Calculated properties

Task: estimate the r²SCAN+U result for a (101) slab of monoclinic BaO9V4 (space group P2/c, monoclinic) (a half layer of BaO5 termination above 2 O).
Answer: height of occupied surface states above the valence-band maximum (VBM) 0.34 eV and isotropic part of the surface stress tensor (positive for tension) 0.1 N/m

Q: What does r²SCAN give for a (110) slab of cubic double perovskite Ba2BiO6Y (a half layer of O termination above a half layer of O and Ba2YBiO2)?
A: The height of occupied surface states above the valence-band maximum (VBM) is 0.49 eV, the energy separation of unfilled surface states below the conduction-band bottom is 0.75 eV and the isotropic part of the surface stress tensor (positive for tension) is 0.6 N/m.

Q: What does r²SCAN give for a (21-34) slab of rhombohedral GaO6Sc3 (space group R-3, rhombohedral) (Sc2O3 termination above Sc2Ga2O6)?
A: The height of occupied surface states above the valence-band maximum (VBM) is 0.76 eV, the energy separation of unfilled surface states below the conduction-band bottom is 0.55 eV and the isotropic part of the surface stress tensor (positive for tension) is 0.7 N/m.

Task: estimate the r²SCAN result for a (001) slab of Ruddlesden-Popper dibarium stannate (space group I4/mmm, tetragonal) (O termination above Ba).
Answer: height of occupied surface states above the valence-band maximum (VBM) 0.16 eV, energy separation of unfilled surface states below the conduction-band bottom 0.19 eV and isotropic part of the surface stress tensor (positive for tension) 1.4 N/m

Q: What does r²SCAN give for a (11-20) slab of hexagonal CuHo3S7Si (space group P63, hexagonal) (Ho termination above HoS) (remark: 4f levels left out)?
A: The height of occupied surface states above the valence-band maximum (VBM) is 0.55 eV, the energy separation of unfilled surface states below the conduction-band bottom is 0.17 eV and the isotropic part of the surface stress tensor (positive for tension) is 0.3 N/m.

Task: estimate the r²SCAN result for the (112) surface of HfTiO4 (space group I41/a) (ending in O over 2 O).
Answer: height of occupied surface states above the valence-band maximum (VBM) 0.24 eV and isotropic part of the surface stress tensor (positive for tension) 5.6 N/m

Task: estimate the r²SCAN+U result for the (101) surface of CaCrP2O7 (space group P-1) (ending in 2 O over Cr).
Answer: height of occupied surface states above the valence-band maximum (VBM) 0.55 eV, energy separation of unfilled surface states below the conduction-band bottom 0.87 eV and isotropic part of the surface stress tensor (positive for tension) 1.7 N/m

Task: estimate the r²SCAN+rVV10 result for a (010) slab of triclinic C10H15CaNO9P2 (space group P-1, triclinic) (H termination above O, 3 H, H2O2, H, C2H and CaC4HO4).
Answer: height of occupied surface states above the valence-band maximum (VBM) 0.43 eV and isotropic part of the surface stress tensor (positive for tension) 0.1 N/m

Q: What does r²SCAN give for a (101) slab of tetragonal AgFSSr (space group P4/nmm, tetragonal) (S termination above AgF)?
A: The height of occupied surface states above the valence-band maximum (VBM) is 0.65 eV and the isotropic part of the surface stress tensor (positive for tension) is 0.2 N/m.

Task: estimate the r²SCAN result for a (111) slab of thortveitite-type scandium digermanate (space group C2/m, monoclinic) (O termination above O and Sc).
Answer: height of occupied surface states above the valence-band maximum (VBM) 0.25 eV, energy separation of unfilled surface states below the conduction-band bottom 0.53 eV and isotropic part of the surface stress tensor (positive for tension) 0.8 N/m

Q: What does r²SCAN+rVV10 give for the (103) surface of InSbSe3 (space group Pnma) (ending in half a plane of Se over Se, In, Sb, Se, Sb, InSe, half a plane of Se and Se)?
A: The height of occupied surface states above the valence-band maximum (VBM) is 0.25 eV and the isotropic part of the surface stress tensor (positive for tension) is 0.1 N/m.

Task: estimate the r²SCAN result for a (11-20) slab of hexagonal CuEr3S7Si (space group P63, hexagonal) (Er (out of ErS) termination above Er, S (out of ErS) and 2 S) (remark: 4f levels left out).
Answer: height of occupied surface states above the valence-band maximum (VBM) 0.13 eV, energy separation of unfilled surface states below the conduction-band bottom 0.59 eV and isotropic part of the surface stress tensor (positive for tension) 0.1 N/m

Task: estimate the r²SCAN result for a (101) slab of monoclinic CaGeO8P2 (space group C2/m, monoclinic) (2 O termination above 2 O and P).
Answer: height of occupied surface states above the valence-band maximum (VBM) 0.13 eV, energy separation of unfilled surface states below the conduction-band bottom 1.25 eV and isotropic part of the surface stress tensor (positive for tension) 3.1 N/m

Q: What does r²SCAN+rVV10 give for the (10-1) surface of C13H14Cl2N2Pb (space group P21/m) (ending in Pb over 2 H)?
A: The height of occupied surface states above the valence-band maximum (VBM) is 0.53 eV and the isotropic part of the surface stress tensor (positive for tension) is 0.1 N/m.

Q: What does r²SCAN give for the (10-14) surface of BaMg(CO3)2 (space group R-3m) (ending in O over 2 O)?
A: The height of occupied surface states above the valence-band maximum (VBM) is 0.12 eV and the isotropic part of the surface stress tensor (positive for tension) is 1.2 N/m.

Task: estimate the r²SCAN+U result for a (001) slab of triclinic O10SrV4 (space group P-1, triclinic) (O termination above 2 O, 2 O, O and 4 V).
Answer: height of occupied surface states above the valence-band maximum (VBM) 0.15 eV and isotropic part of the surface stress tensor (positive for tension) 3.2 N/m

Q: What does r²SCAN give for a (100) slab of tetragonal As2InO8Sc (space group I-4m2, tetragonal) (2 O termination above ScInAs2O4)?
A: The height of occupied surface states above the valence-band maximum (VBM) is 0.36 eV and the isotropic part of the surface stress tensor (positive for tension) is 2.1 N/m.

Q: What does r²SCAN give for the (100) surface of tetragonal LaOF (space group P4/nmm) (ending in LaOF over LaOF)?
A: The height of occupied surface states above the valence-band maximum (VBM) is 0.15 eV and the isotropic part of the surface stress tensor (positive for tension) is 0.8 N/m.

Q: What does r²SCAN give for a (01-12) slab of rhombohedral GaO3Rh (space group R-3, rhombohedral) (2 O termination above Ga)?
A: The height of occupied surface states above the valence-band maximum (VBM) is 0.19 eV, the energy separation of unfilled surface states below the conduction-band bottom is 0.53 eV and the isotropic part of the surface stress tensor (positive for tension) is 0.7 N/m.

Task: estimate the r²SCAN result for a (210) slab of cubic lithium tetrafluoroantimonate(III) (space group P213, cubic) (F termination above Sb).
Answer: height of occupied surface states above the valence-band maximum (VBM) 0.54 eV, energy separation of unfilled surface states below the conduction-band bottom 0.73 eV and isotropic part of the surface stress tensor (positive for tension) 0.1 N/m

Task: estimate the r²SCAN result for a (10-1) slab of monoclinic tricalcium tellurate (space group P21/c, monoclinic) (O termination above O, O and Ca).
Answer: height of occupied surface states above the valence-band maximum (VBM) 1.14 eV, energy separation of unfilled surface states below the conduction-band bottom 1.05 eV and isotropic part of the surface stress tensor (positive for tension) 2.1 N/m

Q: What does r²SCAN give for a (10-10) slab of hexagonal calcium hydroxide chloride (space group P63mc, hexagonal) (a half layer of O2H2 termination above CaCl)?
A: The height of occupied surface states above the valence-band maximum (VBM) is 0.78 eV and the isotropic part of the surface stress tensor (positive for tension) is 0.5 N/m.

Q: What does r²SCAN give for a (110) slab of cubic MgO4Sc2 (space group Fd-3m, cubic) (a half layer of O termination above a half layer of Sc, a half layer of O and MgScO2)?
A: The height of occupied surface states above the valence-band maximum (VBM) is 0.90 eV and the isotropic part of the surface stress tensor (positive for tension) is -1.0 N/m.

Task: estimate the r²SCAN+rVV10 result for a (100) slab of triclinic In2S3Si (space group P-1, triclinic) (In termination above S).
Answer: height of occupied surface states above the valence-band maximum (VBM) 0.11 eV and isotropic part of the surface stress tensor (positive for tension) 0.0 N/m